First-principles data

Task: estimate the r2SCAN+U result for TcMnSr2O6 [I4/m, #87].
Answer: largest atomic moment 3.26 μB, magnetisation 0.20 T, size of the spin polarisation at Fermi level 90 % and lead of parallel spins over the best other order 30 meV per magnetic atom

Q: What does DFT-PBE give for FeSrF4 [I4/mcm, #140]?
A: The theoretical band gap is 0.76 eV.

Q: What does DFT-r2SCAN give for Pb5Tl2Pd [I4/m, #87]?
A: The magnetic moment is 0.00 μB per atom.

Task: estimate the r2SCAN+U linear response, Monte Carlo result for Cr2Co3F15 [C2/c, #15] (transition: Néel).
Answer: Néel temperature by linear response 238 K

Q: What does DFT-r2SCAN give for SnEu3N [Pm-3m, #221]?
A: The density is 7.71 g/cm³, the cohesive energy is 3.94 eV/atom and the states at Fermi level is 1.86 per eV per atom.

Task: estimate the DFT-r2SCAN result for RbLaC2O6 [R-3m, #166].
Answer: magnetic moment 0.00 μB per atom

Q: What does r2SCAN+rVV10 give for V4S9I4 [P4/nmm, #129]?
A: The magnetic moment is 0.00 μB per atom.

Task: estimate the DFT-r2SCAN result for ScRhS3 [R-3].
Answer: theoretical least direct gap 1.22 eV